B2NP (P-4m2), -2% biaxial strain in the (001) plane; GGA-PBEsol; lowest optical phonon frequency at Γ (imaginary shown as negative): 402.3 cm^-1; orientation-averaged phonon thermal conductivity at 300 K: 190.7 W m-1 K-1; lattice thermal conductivity perpendicular to the c axis at 300 K: 191.4 W m-1 K-1; c-axis phonon thermal conductivity κph at T = 300 K: 189.2 W m-1 K-1; average lattice thermal conductivity of the isotopically pure crystal at 300 K: 203.6 W m-1 K-1
LuHgOS (Cmme); HSE06; lowest optical phonon frequency at Γ (imaginary shown as negative): -248.7 cm^-1